Computed values

crystal  space group  case  method  remark  result
magnesia (MgO)  -  sulfur atom occupying an oxygen lattice site (S(O)), charge +3, spin 1/2, about C1 symmetry, nucleus: O with 6 Mg at 2.12 to 2.28 Å, 2.51 Å from the atom with the most spin  HSE06  this charge is never the stable one  integrated p spin density inside the atomic PAW sphere 0.311 electrons
wurtzite GaN  P63mc  Sc on Ga's site next to a vacancy of N, charge +2, spin 1/2, about Cs symmetry, nucleus: Sc with 3 N at 2.02 to 2.05 Å, part of the defect and with the most spin  r²SCAN on HSE06 geometries  not checked against measurements  scandium-45 quadrupole coupling constant (QCC) -34.0 MHz
reaction Ru(acac)3* → Ru(acac)2* + acac* on Ru(10-15) precovered with 5.9 NH per nm²  -  1.69 nm² cell, acac: acetylacetonate  RPBE//rev-vdW-DF2  the layer rearranges into a higher form than its reference, and a lower one may exist; the search may have missed a lower arrangement of the layer; the reactant is unbound in this method, so this means little  activation energy from the adsorbed reactant 0.28 eV
amorphous InGaZnO_x (In/Ga/Zn molar ratio 2/3/1)  -  Ga atom (bonded to 4 O; 3.75 Å from the defect) at interstitial H (charge -1; as H on metal; nearest metals In at 1.9 Å, In at 1.9 Å, In at 2.8 Å, Ga at 3.0 Å and Ga at 3.1 Å)  r2SCAN  not checked against measurements; a learned potential made the glass; usually not the lowest form at this charge; includes a lasting rearrangement of the glass; without the cell's charged background, about 0.2 eV higher per unit of positive charge; with the core hole its sign may differ  initial-state gallium 1s core-electron binding energy minus its mean value in the film without defects -0.61 eV; initial-state chemical shift of the Ga 1s XPS binding energy from the same atom's defect-free value -0.68 eV
Si etch reaction in which HF(aq) and H3O⁺(aq) cleave the Si-Si bond of the model cluster Si(SiH3)3-SiH3  -  with 3 extra waters treated explicitly, 1 mol L⁻¹ preassembled etchant, direct pathway involving no adduct  LC-ωPBE-D3(BJ)/SMD//B3LYP-D4  this method missed its lab check; the change with temperature is unreliable  per-bond log10 TST rate (rate in s⁻¹) for 1 M preassociated etchant at T = 80 °C -16.2
the gas-phase protolysis NiCl2 + PH3 → Ni(PH2)Cl + HCl  -  -  CCSD(T)//ωB97X-D3(BJ)  the same calculation in ωB97M-V missed its lab check on activation energies; the saddle lies below the separated products; its basis overbinds saddles with such heavy atoms, so the barrier is probably too low  activation enthalpy at 298 K relative to the separated reactants on the triplet surface 83.1 kJ mol⁻¹
the gas-phase protolysis Sn(CH3)I3 + HI → SnI4 + CH4  -  -  PW6B95-D3(BJ)//ωB97X-D3(BJ)  -  enthalpy change of the reaction at 298 K -110.7 kJ mol⁻¹
reaction Al(Me-amd)Cl* → AlCl* + Me-amd* on Al/Cu-terminated η2-CuAl(001) (axes b < c < a)  -  Me-amd: N,N'-dimethylacetamidinate  r²SCAN+rVV10//rev-vdW-DF2  the same calculation in rev-vdW-DF2 missed its lab check; the saddle has no imaginary mode on a rigid slab  activation energy from the adsorbed reactant 1.12 eV